Computed values

Q: What does r2SCAN meta-GGA give for interstitial Ar in TiC in Fm-3m (most stable site, Ar takes a site of C and pushes that atom out, Ar next to 6 Ti and 4 C, host C displaced off the lattice sites)?
A: The smallest ħω of the three localized Ar modes in a rigid host lattice is 33 meV, the second-lowest of the three local vibrational mode energies of Ar (host atoms fixed) is 33 meV and the highest Ar vibrational frequency ħω in the rigid-lattice approximation is 40 meV.